## Si, (C$_{\mathrm{i}}$ + In$_{\mathrm{Si}}$) complex, charge 0, spin 1/2, about Cs symmetry, nucleus: Si with 1 C at 1.80 Å, 3 Si at 2.33 to 2.48 Å and 1 In at 3.02 Å, 1.8 Å from the atom with the most spin
r2SCAN on HSE06 geometries results
remark: sensitive to the k-mesh
Voronoi spin population of the atom: 0.002 electrons